PBEsol run on BaPbRhGe2 (Fmm2) finished: Debye temperature from elastic constants = 239.5 K
HISS run on RhCr (P4/mmm, no. 123), (110) surface, slab thickness = 9.2 Å finished: calculated bandgap = 0.00 eV
r2SCAN run on PtCs4O4 (C2/m, no. 12), (010) surface, slab thickness = 6.6 Å finished: average nearest-neighbor distance = 2.275 Å, slab thickness between the outermost nuclei = 5.627 Å, shortest interatomic distance = 1.916 Å
r2SCAN run on Zr7CN6 (C2/m), neutral N vacancy (site 1 of 3), 42-atom cell, from the pure elements finished: E_form = 3.51 eV
r2SCAN+D3(BJ) run on Na4TiO4 (P-1), neutral O vacancy (site 2 of 4), 36-atom cell, from the pure elements finished: E_form = 6.18 eV
PBEsol run on Al2PdMn (P4/mmm, no. 123), (110) surface, slab thickness = 4.0 Å finished: magnetic moment = 0.77 μ_B/atom
r2SCAN run on Ti2PBi (P6_3/mmc, no. 194), (11-20) surface, slab thickness = 3.6 Å finished: density of electronic states g(E) within roughly 0.2 eV on either side of the Fermi level = 0.684 states/eV per atom
r2SCAN run on AlIn4As3Sb2 (P1, no. 1), Hf substituting for In (site 2 of 4), 1 of 12 replaced (remark: doubtful) finished: ΔE_sub = 0.87 eV
BEEF-vdW run on Y3CuAl3 (P-1), neutral Cu-on-Al antisite (next to 3 Cu), 28-atom cell finished: density of electronic states g(E) within roughly 0.4 eV on either side of the Fermi level = 0.886 states/eV per atom
BEEF-vdW run on Sc7YN8 (Fm-3m, no. 225), neutral vacancy on the Sc sublattice (site 1 of 2), supercell size: 32 atoms (remark: doubtful) finished: calculated width of the largest electronic gap close to E_F = 0.311 eV
PBEsol+SOC run on orthorhombic CaGeO3 perovskite, Er substituting for Ca, 1 of 8 replaced (remark: doubtful) finished: total spin moment per cell = 2.563 Bohr magnetons, largest local magnetic moment (spin contribution) = 2.475 Bohr magnetons, maximum absolute site-resolved orbital moment m_orb = 3.119 Bohr magnetons
HISS run on SrAg2Zn2 (P4/nmm), (100) surface, 4.5 Å film (remark: doubtful: it includes the strain energy of another functional's geometry) finished: surface formation energy = 0.70 J/m²
r2SCAN run on MgRh2Si (Fm-3m), (110) surface, 8.4 Å film finished: work function = 4.38 eV
r2SCAN run on Cu2SiSeTe2 (Cmc2_1, no. 36), (010) surface, slab thickness = 10.5 Å finished: calculated min. direct gap = 0.182 eV
PBEsol run on ZrPo (P6_3/mmc, no. 194), (10-10) surface, slab thickness = 16.3 Å finished: density of electronic states g(E) within roughly 0.2 eV on either side of the Fermi level = 0.730 states/eV per atom
PBEsol run on Zn4Cu4Hf (I4/mmm, no. 139), (110) surface, slab thickness = 11.9 Å finished: work function = 4.53 eV
LDA run on Y7Co2Te2 (Imm2), Se substituting for Te (8-fold site), 1 in 6 finished: density of electronic states g(E) within roughly 0.4 eV on either side of the Fermi level = 0.928 states/eV per atom
r2SCAN run on HgCu2SiSSe3 (Cm, no. 8) finished: hole eff. mass (directional harmonic avg.) = 0.266 m_e
LDA run on SnS2 (I41/amd), Lu substituting for Sn, 1 in 8 finished: calculated width of the largest electronic gap close to E_F = 0.690 eV, calculated HOMO-LUMO gap = 0.000 eV [experiment: undoped SnS2 (hexagonal, P-3m1): band gap 2.3 eV]
rVV10 run on alpha-ZrI2, 2D sheet, 2 layers thick finished: electron band mass = 0.67 m_e
HISS run on CoCuBaF6 (C2, no. 5), (100) surface, slab thickness = 11.2 Å finished: magnetic moment = 0.44 μ_B/atom
r2SCAN run on Hf2C (Fd-3m, no. 227), Ti substituting for Hf, 1 of 32 replaced finished: calculated HOMO-LUMO gap = 0.000 eV
HSE06 run on Ba3Na3AsSb2, film, in (10-10) orientation,, thickness t ≈ 7 Å (ordered-cell indices) finished: calculated min. direct gap = 0.738 eV
r2SCAN run on GaPdY2 (P2_1/m, no. 11), Zn substituting for Pd, 1 of 8 replaced finished: density of electronic states g(E) within roughly 0.4 eV on either side of the Fermi level = 0.674 states/eV per atom
HSE06 run on Zr3HfO8 (I-42m, no. 121) finished: calculated width of the largest electronic gap close to E_F = 5.828 eV, calculated HOMO-LUMO gap = 5.828 eV
SevenNet-0 (machine-learned potential) run on Sc8As3PSe4 (R-3m) finished: second-order elastic constant C44 = 37.69 GPa, highest phonon frequency at q = 0 for the cell used in the calculation = 258.8 cm⁻¹, mixing energy relative to Sc2AsSe and Sc2PSe in the R-3m structure = -0.755 meV per atom, Hill-averaged Poisson ratio = 0.313, aggregate compressional wave velocity V_P = 5.032 km s⁻¹, polycrystalline transverse sound velocity = 2.623 km s⁻¹
N12 run on CoRu7 (P-6m2, no. 187), (11-20) surface, slab thickness = 6.7 Å finished: density of electronic states g(E) within roughly 0.2 eV on either side of the Fermi level = 1.489 states/eV per atom, spin polarization ratio near the Fermi energy = -6.25 %, largest local magnetic moment (spin contribution) = 1.416 Bohr magnetons
r2SCAN run on orthorhombic TiBaO3, As substituting for O (next to 2 Ti), 1 of 24 replaced finished: total spin moment per cell = 1 Bohr magnetons, largest local magnetic moment (spin contribution) = 0.401 Bohr magnetons
HISS run on Pd7MgSb2As2 (C2/m, no. 12), neutral interstitial B, supercell size: 48 atoms finished: density of electronic states g(E) within roughly 0.4 eV on either side of the Fermi level = 0.313 states/eV per atom
MACE-MPA-0 (machine-learned potential) run on Ti2Cr2Al7Ga5 (I-42m) finished: E_form = -0.24 eV per atom
MS-PBEl run on Zr3O2 (R-3c, no. 167), (10-11) surface, slab thickness = 11.5 Å (remark: doubtful: it includes the strain energy of another functional's geometry) finished: surface formation energy = 1.60 J/m²
vdW-DF2 run on SnGa4Pd3Ba2 (C222, no. 21), neutral vacancy on the Ga sublattice (site 1 of 3), 30-atom supercell, referenced to the pure elements (remark: doubtful: it includes the strain energy of another functional's geometry) finished: E_form = 0.36 eV